Task: estimate the r²SCAN result for the (001) surface of Ti4TaC3N2 [I4/mmm] (slab: large).
Answer: DFT-r2SCAN adsorption energy of atomic hydrogen 0.44 eV

Q: What does r2SCAN+rVV10 give for tetragonal Zn₂SeF₂ [P4̄m2]?
A: The magnetization M is 0.0 μB/atom.

Q: What does r²SCAN give for CaAl2S4 [Pnma]?
A: The E_form is -1.6 eV per atom.

Q: What does HSE06 give for rhombohedral Ba₃SnTe₄ [R3m]?
A: The mean atomic volume is 43 Å3/atom.

Q: What does r²SCAN give for the (1 1 1) surface plane of monoclinic La₂Tm₃Ru₂ [C2/c]?
A: The workfunction is 2.7 eV.

Q: What does r²SCAN give for LiZn2GaO4 [Pmn21]?
A: The bulk modulus B is 117 GPa.

Task: estimate the r²SCAN result for monoclinic CrCo₂Pd₄ [C2/m].
Answer: magnetization M 0.7 μB/atom

Task: estimate the r²SCAN result for the (0 0 1) surface plane of orthorhombic Na₄Cu₂Te₂S [Cmcm].
Answer: surface formation energy 0.2 J/m2

Q: What does r²SCAN give for rhombohedral Ru₅Os₃PdPt [R3m]?
A: The E_form is 0.0 eV per atom.

Q: What does r²SCAN give for tetragonal Hf₅Au₂Zn [P4/nmm] (remark: the magnetic order is undecided)?
A: The maximum local magnetic moment is 0.32 Bohr magnetons, the saturation magnetisation μ_0M_s is 0.04 T, the absolute value of the spin polarization at E_F is 5 % and the min(E_non-FM) − E_FM is -2 meV per magnetic atom.

Task: estimate the r2SCAN+rVV10 result for monoclinic TaSe₃ [P2₁/m].
Answer: E_exfol 24.0 meV/Å²

Task: estimate the r2SCAN+rVV10 result for trigonal HgZn₃Si₂₁P₃ [P3̄1m].
Answer: Wulff-averaged surface energy 0.51 J/m2, Wulff area fraction of the main facet family 76 %, degree of flatness of the equilibrium particle shape 5.89, elongation of the equilibrium crystal habit 1 and E_form (5 nm NP) 0.105 eV per atom